Calculated properties

At the r2SCAN level, Ca2MgNi7B2 (space group R3m, rhombohedral) shows a density of 5.86 g/cc, a decomposition energy (negative if stable) of 0 meV/atom, a cohesive energy of 4.55 eV per atom and a density of states at the Fermi level of 0.28 per eV per atom.
According to PBE, LiSr2RuO6 (space group I4/m, tetragonal) has a density of 5.13 g/cc, a decomposition energy (negative if stable) of -39 meV/atom, a cohesive energy of 4.93 eV per atom and a density of states at the Fermi level of 0.49 per eV per atom.
According to r2SCAN+rVV10, PaOBr3 (space group C2/m) has a density of 5.62 g/cc, a decomposition energy (negative if stable) of -34 meV/atom and a cohesive energy of 5.10 eV per atom.
At the r2SCAN level, KMgAlF6 (space group P4/nmm, tetragonal) shows a density of 3.01 g/cc, a decomposition energy (negative if stable) of 70 meV/atom and a cohesive energy of 4.91 eV per atom.
At the r2SCAN level, Ag2VO2(PO4) (space group C2/m, monoclinic) shows a density of 5.36 g/cc, a decomposition energy (negative if stable) of -9 meV/atom and a cohesive energy of 4.90 eV per atom.
At the r2SCAN+rVV10 level, Li3AlS3 (space group C2, monoclinic) shows a density of 1.92 g/cc and a cohesive energy of 4.00 eV per atom.
At the r2SCAN level, BaWON2 (space group Amm2, orthorhombic) shows a density of 8.51 g/cc and a cohesive energy of 6.00 eV per atom.
At the r2SCAN level, Sc2Al3Si (space group Pmma, orthorhombic) shows a density of 3.04 g/cc, a cohesive energy of 4.30 eV per atom and a density of states at the Fermi level of 0.512 per eV per atom.
At the r2SCAN+D4 level, IrSeBr (space group C2/m, monoclinic) shows a density of 8.47 g/cc.
Measurements on NbBe12 (I4/mmm) find a density of 3 g/cm³. At the PBE level, NbBe12 (space group I4/mmm, tetragonal) shows a density of 2.96 g/cc, a decomposition energy (negative if stable) of -4 meV/atom, a cohesive energy of 4.13 eV per atom and a density of states at the Fermi level of 0.22 per eV per atom.
According to r2SCAN+U, Cs2MnVF6 (space group P-6m2, hexagonal) has a density of 4.72 g/cc and a decomposition energy (negative if stable) of 3 meV/atom.
At the r2SCAN level, NbNiIr (space group Ama2, orthorhombic) shows a density of 13.29 g/cc, a cohesive energy of 6.44 eV per atom and a density of states at the Fermi level of 0.683 per eV per atom.